DFT results

derived from Berry phases for the Born charges (r2SCAN) run on Ba3Sc2IrO9 (space group P-3m1) finished: largest principal Born charge of Sc = 6.55 e